First-principles data

compound  space group  system  functional  remark  result
ζ-Nb2O5  -  Mg interstitial, μi = μi(pure element) for every species  rev-vdW-DF2 with HSE06 band edges  a lower state may be missing; not checked against measurements  formation energy for EF in the middle of the band gap -4.94 eV; most stable charge state with the Fermi level at midgap 2 e
monoclinic HfO2  -  Ru interstitial, μi = μi(pure element) for every species  hybrid DFT (HSE06)  a lower state may be missing; a hybrid suits this metal reservoir poorly; not checked against measurements  formation energy for EF in the middle of the band gap 3.85 eV; most stable charge state with the Fermi level at midgap 1 e; E_f(q = +4, EF = E_VBM) -4.45 eV; E_f(q = +3, EF = E_VBM) -3.48 eV; E_f(q = +2, EF = E_VBM) -1.66 eV; E_f(q = +1, EF = E_VBM) 1.01 eV
molybdenite (MoS2)  P63/mmc, #194  Ru interstitial, μi = μi(pure element) for every species  r2SCAN+rVV10 with HSE06 band edges  a lower state may be missing; not checked against measurements  formation energy for EF in the middle of the band gap 2.74 eV; most stable charge state with the Fermi level at midgap 0.00 e
cubic In3AlAs4  P-43m, #215  B replacing In, ordered alloy, chemical potentials referenced to the elemental phases  r2SCAN+rVV10 with HSE06 band edges  not checked against measurements  formation energy for EF in the middle of the band gap 2.01 eV; most stable charge state with the Fermi level at midgap 0.00 e
m-ZrO2  -  Fe replacing Zr, μi = μi(pure element) for every species  hybrid DFT (HSE06)  a hybrid suits this metal reservoir poorly; not checked against measurements  formation energy for EF in the middle of the band gap 6.67 eV; most stable charge state with the Fermi level at midgap -1 e; E_f(q = +2, EF = E_VBM) 7.29 eV; E_f(q = 0, EF = E_VBM) 8.54 eV; E_f(q = -1, EF = E_VBM) 9.30 eV; E_f(q = -2, EF = E_VBM) 12.76 eV
rhombohedral InSe  -  Cu interstitial, μi = μi(pure element) for every species  hybrid DFT (HSE06)  a lower state may be missing; not checked against measurements  formation energy for EF in the middle of the band gap 0.69 eV; most stable charge state with the Fermi level at midgap 1 e; E_f(q = +1, EF = E_VBM) 0.11 eV
wurtzite BeO  -  B interstitial, μi = μi(pure element) for every species  rev-vdW-DF2 with HSE06 band edges  a lower state may be missing; not checked against measurements  formation energy for EF in the middle of the band gap 8.22 eV; most stable charge state with the Fermi level at midgap 1 e
zinc-blende GeSi  F-43m  Na on Ge's site, with the pure elements as reservoirs  rev-vdW-DF2 with HSE06 band edges  not converged with the cell's size; not checked against measurements  formation energy for EF in the middle of the band gap 3.39 eV; most stable charge state with the Fermi level at midgap -1 e
MgO  Fm-3m  Al on Mg's site, with the pure elements as reservoirs  hybrid DFT (HSE06)  not checked against measurements  formation energy for EF in the middle of the band gap -0.49 eV; most stable charge state with the Fermi level at midgap 1 e; E_f(q = +1, EF = E_VBM) -3.75 eV
rhombohedral BaTiO3  R3m, #160  F replacing O, μi = μi(pure element) for every species  r2SCAN with HSE06 band edges  not checked against measurements  formation energy for EF in the middle of the band gap -2.08 eV; most stable charge state with the Fermi level at midgap 1 e
monoclinic ScAl7N8  Cm, #8  Si replacing N, atomically ordered alloy, substitution at the 2a Wyckoff site, 4 neighbouring Al atoms, average site–Al distance 1.94 Å, atoms exchanged with the pure elements  r2SCAN with HSE06 band edges  not checked against measurements  formation energy for EF in the middle of the band gap 7.45 eV; most stable charge state with the Fermi level at midgap 0.00 e
2H-MoSe2  -  Ni interstitial, μi = μi(pure element) for every species  r2SCAN+rVV10 with HSE06 band edges  a lower state may be missing; not checked against measurements  formation energy for EF in the middle of the band gap 0.87 eV; most stable charge state with the Fermi level at midgap 0.00 e
CuAu-I GaAlAs2  -  Cr interstitial, ordered alloy, chemical potentials referenced to the elemental phases  rev-vdW-DF2 with HSE06 band edges  a lower state may be missing; not checked against measurements  formation energy for EF in the middle of the band gap 2.30 eV; most stable charge state with the Fermi level at midgap 1 e
rutile TiO2  P42/mnm  Ta on Ti's site, with the pure elements as reservoirs  rev-vdW-DF2 with HSE06 band edges  not checked against measurements  formation energy for EF in the middle of the band gap -0.42 eV; most stable charge state with the Fermi level at midgap 1 e
ZB GaAs  -  Si replacing As, μi = μi(pure element) for every species  rev-vdW-DF2 with HSE06 band edges  not checked against measurements  formation energy for EF in the middle of the band gap 0.99 eV; most stable charge state with the Fermi level at midgap -1 e
4H-SiC  -  Er replacing Si, substitutional 2a site bonded to 4 C, mean bond length at the site 1.88 Å, atoms exchanged with the pure elemental phases  r2SCAN with HSE06 band edges  not converged with the cell's size; the guest's 4f shell is frozen; not checked against measurements  formation energy for EF in the middle of the band gap 3.22 eV; most stable charge state with the Fermi level at midgap -1 e
2H-WSe2  -  Br replacing Se, μi = μi(pure element) for every species  hybrid DFT (HSE06)  not checked against measurements  formation energy for EF in the middle of the band gap 1.54 eV; most stable charge state with the Fermi level at midgap 1 e; E_f(q = +1, EF = E_VBM) 0.78 eV
zinc-blende InP  F-43m  interstitial H, with the pure elements as reservoirs  rev-vdW-DF2 with HSE06 band edges  not checked against measurements  formation energy for EF in the middle of the band gap 0.98 eV; most stable charge state with the Fermi level at midgap 1 e
sellaite (MgF2)  -  O interstitial, μi = μi(pure element) for every species  hybrid DFT (HSE06)  a lower state may be missing; not checked against measurements  formation energy for EF in the middle of the band gap 3.80 eV; most stable charge state with the Fermi level at midgap 0.00 e; E_f(q = +1, EF = E_VBM) 2.24 eV; E_f(q = 0, EF = E_VBM) 3.80 eV; E_f(q = -1, EF = E_VBM) 8.68 eV
tetragonal perovskite PbTiO3  -  C replacing Pb, μi = μi(pure element) for every species  hybrid DFT (HSE06)  not checked against measurements  formation energy for EF in the middle of the band gap 2.13 eV; most stable charge state with the Fermi level at midgap 2 e; E_f(q = +2, EF = E_VBM) -1.02 eV
wurtzite CdSe  P63mc  Na on Cd's site, with the pure elements as reservoirs  rev-vdW-DF2 with HSE06 band edges  not checked against measurements  formation energy for EF in the middle of the band gap 0.26 eV; most stable charge state with the Fermi level at midgap -1 e
hexagonal La2O3  -  Ta replacing La, μi = μi(pure element) for every species  rev-vdW-DF2 with HSE06 band edges  not checked against measurements  formation energy for EF in the middle of the band gap 1.52 eV; most stable charge state with the Fermi level at midgap 2 e
wurtzite GaN  P63mc, #186  C replacing N, μi = μi(pure element) for every species  r2SCAN with HSE06 band edges  not checked against measurements  formation energy for EF in the middle of the band gap 3.25 eV; most stable charge state with the Fermi level at midgap -1 e
wurtzite InN  P63mc, #186  P replacing In, μi = μi(pure element) for every species  hybrid DFT (HSE06)  an unsure finite-size correction; not checked against measurements  formation energy for EF in the middle of the band gap -2.85 eV; most stable charge state with the Fermi level at midgap 2 e; E_f(q = +2, EF = E_VBM) -3.52 eV
beta-MoSi2  P6222, #180  Ti interstitial, μi = μi(pure element) for every species  hybrid DFT (HSE06)  an unsure finite-size correction; a lower state may be missing; a hybrid suits this metal reservoir poorly; not checked against measurements  formation energy for EF in the middle of the band gap 7.05 eV; most stable charge state with the Fermi level at midgap 0.00 e; E_f(q = +2, EF = E_VBM) 6.83 eV; E_f(q = 0, EF = E_VBM) 7.05 eV
rutile GeO2  P42/mnm  Mg on Ge's site, with the pure elements as reservoirs  rev-vdW-DF2 with HSE06 band edges  not checked against measurements  formation energy for EF in the middle of the band gap 0.36 eV; most stable charge state with the Fermi level at midgap -2 e
zinc-blende AlSb  -  F replacing Sb, μi = μi(pure element) for every species  rev-vdW-DF2 with HSE06 band edges  not checked against measurements  formation energy for EF in the middle of the band gap -1.97 eV; most stable charge state with the Fermi level at midgap 0.00 e
orthorhombic HfZrO4  Cmmm, #65  Ga replacing Zr, μi = μi(pure element) for every species  rev-vdW-DF2 with HSE06 band edges  not checked against measurements  formation energy for EF in the middle of the band gap 5.42 eV; most stable charge state with the Fermi level at midgap -1 e
romarchite (SnO)  -  Ta interstitial, μi = μi(pure element) for every species  r2SCAN+rVV10 with HSE06 band edges  an unsure finite-size correction; a lower state may be missing; not checked against measurements  formation energy for EF in the middle of the band gap 2.03 eV; most stable charge state with the Fermi level at midgap 1 e
c-BN  -  Ti replacing B, μi = μi(pure element) for every species  rev-vdW-DF2 with HSE06 band edges  not converged with the cell's size; not checked against measurements  formation energy for EF in the middle of the band gap 5.77 eV; most stable charge state with the Fermi level at midgap 1 e
YAG (Y3Al5O12)  Ia-3d  Sb on Y's site, with the pure elements as reservoirs  rev-vdW-DF2 with HSE06 band edges  not checked against measurements  formation energy for EF in the middle of the band gap 7.12 eV; most stable charge state with the Fermi level at midgap 0.00 e
β-Si3N4  P63/m  interstitial Ag, with the pure elements as reservoirs  r2SCAN with HSE06 band edges  a lower state may be missing; not checked against measurements  formation energy for EF in the middle of the band gap 3.11 eV; most stable charge state with the Fermi level at midgap 1 e